When the (101) surface of ZrRh5Al4 (P4/mmm) (8.7 Å film) is calculated with r2SCAN, the surface formation energy is 2.55 J/m^2. When a (11-20)-oriented surface of potassium azide (R-3m, No. 166) (8.3 Å film) is calculated with r2SCAN+rVV10 (remark: doubtful: it includes the strain energy of another functional's geometry), the surface formation energy is 0.23 J/m^2. We ran r2SCAN+SOC on a (101)-oriented surface of PdTi4 (I4/mmm, No. 139) (9.1 Å film) and found that its surface formation energy is 2.04 J/m^2. We ran r2SCAN on a (11-20)-oriented surface of CoIr3 (P-6m2, No. 187) (4.0 Å film) (remark: doubtful) and found that its surface formation energy is 2.89 J/m^2. When a (11-20)-oriented surface of Y3C2 (R-3m, No. 166) (7.2 Å film) is calculated with vdW-DF3-opt2 (remark: doubtful: it includes the strain energy of another functional's geometry), the surface formation energy is 1.50 J/m^2. When a (110)-oriented surface of CuMo4Nb5 (P4/mmm, No. 123) (9.1 Å film) is calculated with HSE06 (remark: doubtful: it includes the strain energy of another functional's geometry), the surface formation energy is 2.64 J/m^2. We ran LDA on the (001) surface of ZrPtGe (Pnma) (7.7 Å film) (remark: doubtful: it includes the strain energy of another functional's geometry) and found that its surface formation energy is 2.50 J/m^2. We ran r2SCAN on a (100)-oriented surface of Zn2SnCdTe4 (I-4, No. 82) (9.8 Å film) and found that its surface formation energy is 0.28 J/m^2. We ran HSE06 on a (11-20)-oriented surface of Ag3Te (P6_3/mmc, No. 194) (9.2 Å film) (remark: doubtful: it includes the strain energy of another functional's geometry) and found that its surface formation energy is 0.34 J/m^2. When a (11-20)-oriented surface of Cu2PdSc4Mg (R-3m, No. 166) (7.0 Å film) is calculated with r2SCAN, the surface formation energy is 1.28 J/m^2. When a (010)-oriented surface of SnAuScS2Se (Cmcm, No. 63) (14.0 Å film) is calculated with vdW-DF2 (remark: doubtful: it includes the strain energy of another functional's geometry), the surface formation energy is 0.25 J/m^2. When a (100)-oriented surface of SrSbO2Cl (Cmcm, No. 63) (11.3 Å film) is calculated with PBEsol, the surface formation energy is 0.84 J/m^2. When a (11-20)-oriented surface of NiSrGe2 (R-3m, No. 166) (4.0 Å film) is calculated with PBEsol, the surface formation energy is 1.02 J/m^2. When a (110)-oriented surface of strontium hexafluorogermanate (Fm-3m, No. 225) (5.9 Å film) is calculated with HSE06, the surface formation energy is 0.49 J/m^2. When a (100)-oriented surface of AlAg4Au (Cmmm, No. 65) (7.8 Å film) is calculated with WC, the surface formation energy is 1.31 J/m^2. When the (110) surface of SrMg3La2 (P4/mmm) (5.6 Å film) is calculated with MACE-MPA-0 (machine-learned potential), the surface formation energy is 0.57 J/m^2.